[PBEsol] ZnCdSe2 (space group Cm): average volume per atom = 25 Å³ per atom